DFT results

* radium lead oxide Ra<sub>4</sub>PbO<sub>5</sub> (space group I4, no. 79): r2SCAN shifted to the HSE06 gap ordinary-ray index of refraction at a wavelength of 589 nm 2.21, refractive index n<sub>c</sub> at 589 nm 2.14
* silver cobalt vanadium sulfide Ag<sub>2</sub>CoV<sub>2</sub>S<sub>6</sub> (space group C2/m, no. 12): r2SCAN shifted to the HSE06 gap refractive index n<sub>c</sub> at 589 nm 2.67, n(589 nm) for E ⊥ bc 3.20, n (E ∥ b, λ = 589 nm) 3.90
* calcium lead selenide CaPb<sub>4</sub>Se<sub>5</sub> (space group I4/mmm, no. 139): r2SCAN shifted to the HSE06 gap+SOC ordinary-ray index of refraction at a wavelength of 589 nm 5.04, refractive index n<sub>c</sub> at 589 nm 4.50
* Cs<sub>3</sub>O<sub>8</sub>RbTe<sub>2</sub> (space group P-3m1, no. 164): r2SCAN shifted to the HSE06 gap ordinary-ray index of refraction at a wavelength of 589 nm 1.67, refractive index n<sub>c</sub> at 589 nm 1.71
* C<sub>3</sub>H<sub>5</sub>N<sub>5</sub>O<sub>3</sub>Zn (space group Cc, no. 9): r2SCAN+rVV10 shifted to the HSE06 gap refractive index n<sub>c</sub> at 589 nm 1.56, n (E ∥ b, λ = 589 nm) 1.77, n(589 nm) for E ⊥ bc 1.81
* calcium cobalt rhodium oxide Ca<sub>3</sub>CoRhO<sub>6</sub> (space group C2/c, no. 15): r2SCAN+U shifted to the HSE06 gap refractive index (589 nm, 37° from c) 1.83, n (E ∥ b, λ = 589 nm) 1.94, refractive index at 589 nm in a direction 40° from the a axis 2.99
* lithium tin chloride Li<sub>2</sub>SnCl<sub>6</sub> (space group P-31m, no. 162): r2SCAN+rVV10 shifted to the HSE06 gap ordinary-ray index of refraction at a wavelength of 589 nm 1.84, refractive index n<sub>c</sub> at 589 nm 1.80
* GdCuO2 (space group P63/mmc): r2SCAN shifted to the HSE06 gap ordinary-ray index of refraction at a wavelength of 589 nm 2.24, refractive index n<sub>c</sub> at 589 nm 2.07
* radium vanadium sulfide Ra<sub>3</sub>V<sub>2</sub>S<sub>8</sub> (space group R-3m, no. 166): r2SCAN+rVV10 shifted to the HSE06 gap ordinary-ray index of refraction at a wavelength of 589 nm 2.91, refractive index n<sub>c</sub> at 589 nm 2.85
* Fe(BF4)2 (space group C2/m): r2SCAN+U+rVV10 shifted to the HSE06 gap n (E ∥ b, λ = 589 nm) 1.39, refractive index (589 nm, 49° from c) 1.41, refractive index at 589 nm in a direction 36° from the a axis 1.42
* O<sub>4</sub>Pr<sub>4</sub>Se<sub>3</sub> (space group Amm2, no. 38): r2SCAN shifted to the HSE06 gap refractive index n<sub>a</sub> at 589 nm 4.25, n (E ∥ b, λ = 589 nm) 2.40, refractive index n<sub>c</sub> at 589 nm 2.29
* sodium silver calcium fluoride Na<sub>2</sub>AgCaF<sub>6</sub> (space group P1, no. 1): r2SCAN shifted to the HSE06 gap refractive index at 589 nm in a direction 63° from the b axis 1.42, refractive index (589 nm, 5° from c) 1.53, refractive index at 589 nm in a direction 24° from the a axis 1.54
* cesium silver fluoride CsAg<sub>3</sub>F<sub>6</sub> (space group P1, no. 1): r2SCAN shifted to the HSE06 gap refractive index at 589 nm in a direction 46° from the b axis 2.26, refractive index (589 nm, 45° from c) 2.55, refractive index at 589 nm in a direction 44° from the a axis 3.88
* C12H18BrN4O3Re (space group P-1): r2SCAN+rVV10 shifted to the HSE06 gap refractive index (589 nm, 26° from c) 1.76, refractive index at 589 nm in a direction 16° from the a axis 1.88, refractive index at 589 nm in a direction 20° from the b axis 1.88
* GeSr<sub>2</sub>Te<sub>4</sub> (space group Ama2, no. 40): r2SCAN+rVV10 shifted to the HSE06 gap refractive index n<sub>a</sub> at 589 nm 3.35, n (E ∥ b, λ = 589 nm) 3.25, refractive index n<sub>c</sub> at 589 nm 3.43
* cadmium chromium fluoride CdCrF<sub>5</sub> (space group C2/c, no. 15): r2SCAN+U shifted to the HSE06 gap refractive index n<sub>c</sub> at 589 nm 1.51, n (E ∥ b, λ = 589 nm) 1.54, n(589 nm) for E ⊥ bc 1.56